Calculated properties

Q: What does GGA-PBEsol give for the (110) CrSi2 surface [I4/mmm] (film 8.6 angstroms in thickness) (remark: doubtful)?
A: The E_surf is 2.3 J m⁻².